Computed values

| compound | symmetry | method | result |
|---|---|---|---|
| La2MgFe2 | Cmmm | DFT-r2SCAN | La 5d PDOS at E_F (states/eV/La atom) 0.66; La 4f PDOS at E_F (states/eV/La atom) 0.072; Fe 3d PDOS at E_F (states/eV/Fe atom) 0.46 |
| La2Au3ZnIn4 | P-4m2 | DFT-r2SCAN | La 5d PDOS at E_F (states/eV/La atom) 0.87; La 4f PDOS at E_F (states/eV/La atom) 0.11; Au 5d PDOS at E_F (states/eV/Au atom) 0.088; Zn 3d PDOS at E_F (states/eV/Zn atom) 0.009; In 5s PDOS at E_F (states/eV/In atom) 0.034; In 5p PDOS at E_F (states/eV/In atom) 0.43 |
| Y2AuSn | Amm2 | DFT-r2SCAN | Y 4d PDOS at E_F (states/eV/Y atom) 0.47; Au 5d PDOS at E_F (states/eV/Au atom) 0.047; Sn 5s PDOS at E_F (states/eV/Sn atom) 0.006; Sn 5p PDOS at E_F (states/eV/Sn atom) 0.12 |
| Co2Ni3 | C2/m | DFT-r2SCAN | Co 3d PDOS at E_F (states/eV/Co atom) 0.77; Ni 3d PDOS at E_F (states/eV/Ni atom) 0.97 |
| PbMo6Se8 Chevrel phase | - | DFT-r2SCAN | Pb 6s PDOS at E_F (states/eV/Pb atom) 0.008; Pb 6p PDOS at E_F (states/eV/Pb atom) 0.20; Mo 4d PDOS at E_F (states/eV/Mo atom) 0.73; Se 4p PDOS at E_F (states/eV/Se atom) 0.28 |
| NiInTiSe3 | P21/m | DFT-r2SCAN | Ni 3d PDOS at E_F (states/eV/Ni atom) 1.15; In 5s PDOS at E_F (states/eV/In atom) 0.13; In 5p PDOS at E_F (states/eV/In atom) 0.050; Ti 3d PDOS at E_F (states/eV/Ti atom) 0.49; Se 4p PDOS at E_F (states/eV/Se atom) 0.26 |
| Sr3Cu2In7 | R-3m | DFT-r2SCAN | Sr 4d PDOS at E_F (states/eV/Sr atom) 0.45; Cu 3d PDOS at E_F (states/eV/Cu atom) 0.075; In 5s PDOS at E_F (states/eV/In atom) 0.069; In 5p PDOS at E_F (states/eV/In atom) 0.37 |
| SrRu4Sn6 | I-42m | DFT-r2SCAN | Sr 4d PDOS at E_F (states/eV/Sr atom) 0.35; Ru 4d PDOS at E_F (states/eV/Ru atom) 0.88; Sn 5s PDOS at E_F (states/eV/Sn atom) 0.025; Sn 5p PDOS at E_F (states/eV/Sn atom) 0.29 |
| Y4Rh3Ge | Pmm2 | DFT-r2SCAN | Y 4d PDOS at E_F (states/eV/Y atom) 0.42; Rh 4d PDOS at E_F (states/eV/Rh atom) 0.30; Ge 4s PDOS at E_F (states/eV/Ge atom) 0.016; Ge 4p PDOS at E_F (states/eV/Ge atom) 0.68 |
| Ca2Ag6Sn | C2/m | DFT-r2SCAN | Ca 3d PDOS at E_F (states/eV/Ca atom) 0.35; Ag 4d PDOS at E_F (states/eV/Ag atom) 0.031; Sn 5s PDOS at E_F (states/eV/Sn atom) 0.036; Sn 5p PDOS at E_F (states/eV/Sn atom) 0.35 |
| RbTcCl6 | R-3m | r2SCAN+rVV10 | Tc 4d PDOS at E_F (states/eV/Tc atom) 1.04; Cl 3p PDOS at E_F (states/eV/Cl atom) 0.25 |
| ScPdAu4 | C2/m | DFT-r2SCAN | Sc 3d PDOS at E_F (states/eV/Sc atom) 0.88; Pd 4d PDOS at E_F (states/eV/Pd atom) 0.28; Au 5d PDOS at E_F (states/eV/Au atom) 0.076 |